crystal; space group; functional; result
Zr-Pd-Ni-Al compound Zr2Pd3NiAl2; P3m1; MACE-MPA-0 (machine-learned potential); "Hill-averaged shear modulus G_H 56.86 GPa; Young's modulus (Voigt–Reuss–Hill average) 150.4 GPa; second-order elastic constant C11 210.9 GPa; second-order elastic constant C12 107.7 GPa; second-order elastic constant C13 93.18 GPa; second-order elastic constant C33 267.9 GPa"
TiV3N; P4/mmm; PET-OMAD-S (machine-learned potential); "Hill-averaged shear modulus G_H 70.01 GPa; Young's modulus (Voigt–Reuss–Hill average) 188.0 GPa; ν_H 0.343; longitudinal sound velocity v_l (polycrystalline) 7.086 km s⁻¹; transverse sound velocity v_t of the polycrystalline aggregate 3.466 km s⁻¹; θ_D from the mean sound velocity 503.0 K"